DFT results

Compound; Symmetry; Method; Unit-cell edge length a [Å]; Lattice constant c [Å]
Sc3In4GaBAl3N12; #143; PBEsol; 5.727; 10.57